r2SCAN+rVV10 run on Si0.5Ge0.5(100)-(2×1), with one H on each dimer atom, etch step (*Ge)2(*SiH)Ge• + CF4(g) → (*Ge)2(*SiH)GeF + CF3(g) (the dangling bond taking F from CF4), 1.22 nm² cell (remark: one random arrangement of the alloy) finished: bond length d_Ge–F in the product for the bond formed in the reaction = 1.77 Å